According to MACE-MPA-0 (machine-learned potential), a Ti2C(11-20) slab (R-3m, no. 166) (4.6 Å film) has a surface energy of 2.8 J/m2. According to GGA-PBEsol, a TiAu4(001) slab (I4/m, no. 87) (5.9 Å film) has a surface energy of 1.7 J/m2. According to GGA-PBEsol, a Hf3Ge2(100) slab (P4/mbm, no. 127) (7.1 Å film) has a surface energy of 2.4 J/m2. At the SCAN level, an InSe(010) slab (Pnnm, no. 58) (5.6 Å film) (remark: doubtful: it includes the strain energy of another functional's geometry) shows a surface energy of 0.7 J/m2. At the GGA-PBEsol level, an alpha-PbF2(010) slab (3.9 Å film) shows a surface energy of 0.2 J/m2. At the MACE-MPA-0 (machine-learned potential) level, a SnHfO4(100) slab (Cmmm, no. 65) (10.2 Å film) shows a surface energy of 0.9 J/m2. According to MACE-MPA-0 (machine-learned potential), the (10-11) surface of NiAl4 (R-3m) (4.9 Å film) has a surface energy of 1.1 J/m2. According to GGA-PBEsol, a L12 Pt3Cd(111) slab (6.9 Å film) has a surface energy of 1.5 J/m2. According to GGA-PBEsol, a HfTi2N3(110) slab (I4/mmm, no. 139) (6.5 Å film) has a surface energy of 1.5 J/m2. At the GGA-PBEsol level, a GaInO3(0001) slab (R-3, no. 148) (4.7 Å film) shows a surface energy of 1.3 J/m2. According to PBE+D3(BJ), a hcp K(0001) slab (3.9 Å film) (remark: doubtful: it includes the strain energy of another functional's geometry) has a surface energy of 0.1 J/m2. Experimentally, K (bcc, Im-3m) has a mean surface energy of 0.149 J/m². According to GGA-PBE, a MnPtAs(110) slab (F-43m, no. 216) (10.5 Å film) (remark: doubtful: it includes the strain energy of another functional's geometry) has a surface energy of 1.0 J/m2. At the GGA-PBEsol level, the (110) surface of LiAlH4 (P-43m) (5.7 Å film) shows a surface energy of 0.1 J/m2. At the GGA-PBE level, a L11 PtCu(10-10) slab (R-3m, no. 166) (6.3 Å film) shows a surface energy of 1.8 J/m2. At the PET-OMat-S (machine-learned potential) level, the (100) surface of Lu2Pd2In (P4/mbm) (11.4 Å film) shows a surface energy of 1.2 J/m2. According to DFT-LDA, a 1T-PdTe2(10-10) slab (17.7 Å film) (remark: doubtful: it includes the strain energy of another functional's geometry) has a surface energy of 0.8 J/m2.